First-principles data

SnPtSeS3, sheet by r2SCAN meta-GGA -> enthalpy of mixing from the two-dimensional end members SnPtSe4 and SnPtS4 of the same structure type -2.428 meV/atom